First-principles data

CaGa2I8 (C2/m) was studied in r²SCAN+rVV10, where its mean Bader atomic volume of calcium equals 14.6 Å³, its mean Bader atomic volume of gallium equals 15.3 Å³ and its mean Bader atomic volume of iodine equals 52.6 Å³.